DFT results

[MS0] Ca4Cu3AuGa2 (space group Cm): DOS within ~0.2 eV of EF = 0.503 states/eV per atom